Calculated properties

formula	symmetry	theory	result
GeSi2	P3m1	MACE-MPA-0 (machine-learned potential)	atomic volume 21.5 Å^3/atom
ordered AgCl0.5I0.5	R-3m	RPBE	electron band mass 0.21 m_0
Cs3BrI2	P4/mmm	PBEsol	unit cell dimension a 4.423 Å; lattice parameter c 13.30 Å; theoretical density 4.675 g cm⁻³; mean nearest-neighbor separation 3.811 Å
Li2TaNbO6	R3	PBEsol	computed minimum direct band gap 3.525 eV